Computed values

Formula; Case; Theory; Remark; Result
amorphous InGaZnO4 (cooled at 270 K/ps); O atom (bonded to 3 Ga at 1.85 to 1.99 Å), defect-free, quenched sample 6; LAK on r2SCAN geometries; "such values missed their lab check; a learned potential made the glass"; quadrupole coupling C_Q of ¹⁷O 3.69 MHz
methylated a-SiO2 representing SiOCH, with surface densities of 2.8 nm⁻² for Si-CH3 and 1.4 nm⁻² for OH; reaction O-H* + SiMe3Cl → O-SiMe3* + HCl (SiMe3Cl = chlorotrimethylsilane), slab cell with a surface area of 1.45 nm²; r2SCAN+rVV10; "one patch of a glass that a learned potential made; the slab may have a lower form"; "Bader charge of the reacting O atom at the transition state -1.53 e; Bader charge of the reacting H atom at the transition state 0.63 e; Bader charge of the reacting Si atom at the transition state 2.91 e; Bader charge of the reacting Cl atom at the transition state -0.73 e"